Calculations on the reaction O-[C3H9Si]* + Y(MeCp)3 → O-Y(MeCp)2* + [C3H9Si]MeCp (Y(MeCp)3 = tris(methylcyclopentadienyl)yttrium) at a full inhibitor layer of (dimethylamino)trimethylsilane (bound by SiMe3(NMe2) + H* → SiC3H9* + C2H7N; 2.8 per nm²), less one molecule per cell, on a-SiO2 with a surface OH coverage of 4.1 per nm² (10 Pa gas pressure, 1.45 nm² cell) with transition-state theory on rev-vdW-DF2//r2SCAN+rVV10 (remark: not checked against measurements; a higher saddle may lie on the way; from a constrained structure, not a true saddle; one patch of a glass that a learned potential made; the slab has a lower form; with estimated vibrations) yield a lg(r_net / s⁻¹) per site, competing pathways excluded, T = 150 °C of -33.6, a lg(r_net / s⁻¹) per site, competing pathways excluded, T = 250 °C of -27.8 and a lg(r_net / s⁻¹) per site, competing pathways excluded, T = 350 °C of -23.8. With r2SCAN+rVV10, we obtain for tetrakis(dimethylamido)hafnium adsorbed on a full inhibitor layer of pinacolborane (bound by HBpin + H* → BC6H12O2* + H2; 3.3 per nm²) on a-HfO2 with a surface OH coverage of 6.7 per nm² (slab cell with a surface area of 1.19 nm²) (remark: not checked against measurements; one patch of a glass that a learned potential made) a molecular adsorption energy, E(surface + molecule) − E(surface) − E(molecule) of -0.67 eV. With rev-vdW-DF2//r2SCAN+rVV10, we obtain for the reaction MoO2Cl2 → MoO2Cl2* (between the inhibitors) at a full inhibitor layer of isopropanol (bound by iPrOH → C3H7O* + ½ H2; 5.0 per nm²), less one molecule per cell, on bare TiN(100) slab (slab cell with a surface area of 1.78 nm²) (remark: not checked against measurements; a lower path may exist; the top may be a constrained point on the way into the layer) a transition-state energy referenced to the reactants at infinite separation of -0.75 eV and a surface reaction barrier starting from the adsorbed state of 0.47 eV. Calculations on trimethylaluminium adsorbed on a full inhibitor layer of butanethiol (bound by BuSH → C4H9S* + ½ H2; 6.1 per nm²), less one molecule per cell, on bare (110) face of tungsten (slab cell with a surface area of 1.48 nm²) with optB88-vdW//r2SCAN+rVV10 (remark: not checked against measurements; the reference layer relaxed to a lower form) yield a molecular adsorption energy, E(surface + molecule) − E(surface) − E(molecule) of -0.55 eV. With transition-state theory on rev-vdW-DF2//r2SCAN+rVV10, we obtain for the reaction MoCl5 → MoCl4* + Cl* at a full inhibitor layer of (dimethylamino)trimethylsilane (bound by SiMe3(NMe2) → SiC3H9* + C2H6N*; 1.1 per nm²) on Ru(0001), with a quarter layer of O in hcp hollows (2×2) (1.76 nm² cell, gas at 10 Pa) (remark: not checked against measurements; the inhibitors move aside, over an unknown barrier; the product can fall back, so it assumes a further step that takes 1 s; with estimated vibrations) a lg(r_net / s⁻¹) per site, competing pathways excluded, T = 250 °C of 3.7, a lg(r_net / s⁻¹) per site, competing pathways excluded, T = 400 °C of 3.1 and a lg(r_net / s⁻¹) per site, competing pathways excluded, T = 550 °C of 2.7.